First-principles data

[DFT (LDA)] wurtzite GaN with Sc on 4.17% of the cation sites, stress-free, one quasi-random Ga46Sc2N48 cell, single domain (remark: not checked against measurements): piezoelectric stress constant e33 = 0.89 C/m2, piezoelectric stress constant e31 = -0.48 C/m2, piezoelectric stress constant e15 = -0.32 C/m2, effective e31 of a clamped film = -0.72 C/m2
[DFT-r2SCAN] amorphous In-Ga-Zn oxide (In:Ga:Zn = 10:1:1), O atom (bonded to 3 In and 1 Zn; 3.73 Å from the defect) at interstitial H (charge +1; as a hydroxyl; nearest metals Zn at 2.2 Å, In at 2.5 Å, In at 2.6 Å, In at 2.7 Å and In at 2.9 Å) (remark: such values missed their lab check; a learned potential made the glass; the sign means little, as η is near 1): ¹⁷O quadrupole coupling constant (C_Q) = -1.37 MHz, EFG asymmetry parameter η = 0.93
[DFT-r2SCAN] a-InGaZnO (In:Ga:Zn = 4:1:1), O atom (bonded to 2 In, 1 Ga and 1 Zn; 3.56 Å from the defect) at interstitial H (charge +1; as a hydroxyl; nearest metals Zn at 2.3 Å, In at 2.6 Å, Ga at 2.7 Å, In at 2.7 Å and In at 2.9 Å) (remark: not checked against measurements; a learned potential made the glass; includes a lasting rearrangement of the glass; without the cell's charged background, about 0.2 eV higher per unit of positive charge; with the core hole its sign may differ): initial-state O 1s core-level binding energy shift relative to the O average in the defect-free film = 0.46 eV, initial-state O 1s core-level binding energy shift relative to the same atom in the defect-free structure = 0.46 eV
[r2SCAN+rVV10] tetragonal (P42/nmc) HfO2 with Al on 6.25% of the cation sites and compensating vacancies on 1.56% of the O sites, clamped to the polar phase's (001) plane at 0% biaxial strain, in its own lowest orientation, one quasi-random Hf30Al2O63 cell (remark: the tetragonal cell is distorted, and is tetragonal only on average): effective number of nearest neighbors of Al = 4.0, average bond length l_av of Al = 1.792 Å, effective number of nearest neighbors of Hf = 6.5, average bond length l_av of Hf = 2.124 Å, effective number of nearest neighbors of O = 3.1, average bond length l_av of O = 2.097 Å
[DFT-HSE06] Si, pair made of substitutional Te and a Si vacancy, charge -1, spin 1/2, about Cs symmetry, nucleus: Te with 3 Si at 2.62 to 2.64 Å, part of the defect, 3.32 Å from the atom with the most spin (remark: the isotropic part lacks core polarization; in a test radical the isotropic part was over 25% off the all-electron value): isotropic ¹²⁵Te hyperfine coupling a = 84.1 MHz, axial ¹²⁵Te hyperfine coupling b (A∥ = a + 2b) = 8.28 MHz
[PBE0-D3(BJ)//ωB97X-D3(BJ)] gas-phase ion-pair formation e⁻ + Mo(NtBu)2(OH) → Mo(NtBu)(OH)⁻ + NtBu⁺ (rearranged) + e⁻ (remark: not checked against measurements): thermochemical threshold at 0 K = 9.58 eV
[transition-state theory on rev-vdW-DF2//r2SCAN+rVV10] amorphous SiO2 surface with an OH density of 4.1 nm⁻², reaction O-H* + Ru(cymene)(chd) → O-Ru(chd)(cymene·H)* (Ru(cymene)(chd) = (1,3-cyclohexadiene)(p-cymene)ruthenium), in-plane cell area 1.45 nm², pressure of the gas 10 Pa (remark: this method missed its lab check on sticking probabilities; a lower path may exist; one patch of a glass that a learned potential made; the adsorbed and transition states count from slightly different forms of the surface; the reference surface relaxed to a lower form; the slab has a lower form; with estimated vibrations): log10 of the rate constant from the adsorbed state in s⁻¹ at 250 °C = 0.5
[r2SCAN ΔSCF] glassy InGaZnO4, O atom (neighbours Ga at 1.81 Å (which has 4 O), In at 2.14 Å (5 O), In at 2.60 Å (6 O); 2.55 Å from the defect) at interstitial H (charge -1; as H on metal; nearest metals Ga at 1.6 Å, In at 2.1 Å, In at 2.7 Å, Zn at 3.3 Å and In at 3.4 Å) (remark: not checked against measurements; a learned potential made the glass; usually not the lowest form at this charge; without the cell's charged background, about 0.2 eV higher per unit of positive charge): core-electron binding energy shift ΔCEBE of O 1s from the O mean in the defect-free film = -0.87 eV
[RPBE] C11b MoSi2 (111)[1-10] symmetric tilt grain boundary (remark: not checked against measurements): work of separation = 2.59 J/m2
[r2SCAN+rVV10//rev-vdW-DF2] PF3 adsorbed on Al/Ni-terminated NiAl(110), slab cell with a surface area of 0.94 nm² (remark: not checked against measurements; the surface itself rearranges; a forced packing, past saturation): adsorption energy per adsorbate averaged over the adlayer, 6.4 per square nanometre, negative if bound = -0.84 eV
[harmonic free energies on r2SCAN+rVV10//rev-vdW-DF2] an adlayer of atomic Cl on Al/Ru-terminated RuAl(110), 1.01 nm² cell (remark: not checked against measurements; rough, and ignores reactions): θ_eq(200 °C, 10 Pa Cl2) = 9.9 per nm², θ_eq(300 °C, 10 Pa Cl2) = 9.9 per nm², θ_eq(400 °C, 10 Pa Cl2) = 9.9 per nm²
[ωB97M-V without VV10//ωB97X-D3(BJ)] gaseous Ta(NtBu)F3, name: (tert-butylimido)trifluorotantalum: total dipole moment = 1.48 D
[DFT-HSE06] 4H-SiC [P63mc, No. 186], C-site Au, lattice site of multiplicity 2 and Wyckoff letter b, bonded to 4 Si, bond lengths averaging 1.88 Å: ZPL energy for hole capture by the +1 charge state = 1.57 eV, structural relaxation energy after a defect of charge +1 captures a hole = 0.28 eV, mean phonon energy ħω for hole capture at q = +1 = 78 meV, lower-bound estimate of the Huang–Rhys parameter S for hole trapping in charge state +1 = 3.6, classical barrier for nonradiative hole capture in charge state +1 = 1.49 eV, photoluminescence peak energy for radiative recombination of a valence-band hole with the defect in charge state +1 = 1.29 eV
[DLPNO-CCSD(T)/CBS//B3LYP-D4 plus ωB97M-V/SMD solvation] reaction in water with HF and Si(OH)3(CH(SiH3)2) as reactants and SiF(OH)3 and SiH3(CH2SiH3) as products, 1 M undissociated species in pure water, implicit solvent only (remark: checked against only a few measurements; the continuum hydrates HF too weakly): ΔG_rxn at 25 °C = -127.6 kJ mol⁻¹
[a collision-limit estimate on PBE0-D3(BJ)] gas-phase reaction [ZnMe(SH)]2 → 2 ZnMe(SH) (remark: not checked against measurements): log10 of an upper bound on the high-pressure rate constant in s⁻¹ at 200 °C = 9.5, log10 of an upper bound on the high-pressure rate constant in s⁻¹ at 300 °C = 11.0, log10 of an upper bound on the high-pressure rate constant in s⁻¹ at 400 °C = 12.1
[DFT-r2SCAN] a-InGaZnO (In:Ga:Zn = 3:2:1), O atom (bonded to 1 In and 2 Ga; 3.19 Å from the defect) at an O vacancy (charge +2; the missing O was bonded to 2 In and 1 Ga; nearest metals In at 2.0 Å, In at 2.4 Å, Ga at 2.6 Å, Ga at 3.0 Å and Ga at 3.4 Å) (remark: such values missed their lab check; a learned potential made the glass): ¹⁷O quadrupole coupling constant (C_Q) = 5.62 MHz, EFG asymmetry parameter η = 0.36
[DFT-r2SCAN] gadolinium-doped wurtzite Al0.75Sc0.25N (4.17% of cation sites), fully relaxed, single Al34Sc12Gd2N48 SQS, single domain (remark: not checked against measurements): piezoelectric stress constant e33 = 2.11 C/m2, piezoelectric stress constant e31 = -0.68 C/m2, piezoelectric stress constant e15 = -0.29 C/m2, effective e31 of a clamped film = -1.76 C/m2
[rev-vdW-DF2] Al(CH2CHCH2)(C2H5) adsorbed on the Al/Ir termination of IrAl(110): adsorbate net charge from Bader charge analysis = 0.46 e, work-function difference between the surface with and without the adsorbate, one adsorbate per 1.02 nm² = -0.63 eV, highest-frequency harmonic mode of the adsorbate = 3066 1/cm
[r2SCAN-D4//ωB97X-D3(BJ)] gas-phase dissociative ionization e⁻ + HfCp(OH)2 → HfCp(OH) + OH⁺ + 2 e⁻ (remark: not checked against measurements): thermochemical threshold at 0 K = 18.59 eV
[r2SCAN+rVV10//rev-vdW-DF2] CN adsorbed on Ru(0001) precovered with 3.9 N per nm², 1.02 nm² cell (remark: the same calculation in rev-vdW-DF2 missed its lab check on clean surfaces; the search may have missed a lower arrangement of the layer): formation energy E_f with respect to gaseous CH4, NH3 and H2 = 2.41 eV, ΔΔE_ads vs. clean surface (positive = weaker binding) = 0.59 eV
[B2GP-PLYP-D3(BJ)//ωB97X-D3(BJ)] gas-phase EI fragmentation NbF5(CO) + e⁻ → [NbF4(CO)]⁺ + F + 2e⁻ (remark: not checked against measurements): thermochemical threshold at 0 K = 13.04 eV
[DFT-PBEsol] magnesium-doped HfO2 in the polar Pca2_1 phase, Mg on 3.12% of cation sites with compensating V_O on 1.56% of O sites, 0 GPa, one Hf31MgO63 quasirandom supercell, spatially uniform +P to −P switching, cross-plane oxygen motion through Pbcm (remark: the same calculation in r2SCAN+rVV10 missed its lab check; real films switch at far lower fields): intrinsic coercive field for forward switching, from the steepest slope of the energy path = 17.6 MV/cm, intrinsic switching field from the maximum slope of the energy path, backward = 17.6 MV/cm
[transition-state theory on r2SCAN+rVV10] bare TiN(100), reaction [C6H6N]* + Ru(C6H6)(chd) → [C6H6N]Ru(C6H6)* + chd (Ru(C6H6)(chd) = (benzene)(1,3-cyclohexadiene)ruthenium) at a full inhibitor layer of aniline (bound by aniline → C6H6N* + ½ H2; 4.5 per nm²), less one molecule per cell,, 1.78 nm² cell, gas at 10 Pa (remark: not checked against measurements; a spectator ligand has slipped on or left its metal; an unconfirmed saddle; its electronic state is in doubt; the separated products may be too high; with estimated vibrations): lg(r_net / s⁻¹) per site, competing pathways excluded, T = 150 °C = -22.2, lg(r_net / s⁻¹) per site, competing pathways excluded, T = 250 °C = -18.2, lg(r_net / s⁻¹) per site, competing pathways excluded, T = 350 °C = -15.4
[ωB97M-V without VV10//ωB97X-D3(BJ)] gaseous Ni(CO)2(py), name: dicarbonyl(pyridine)nickel: total dipole moment = 6.99 D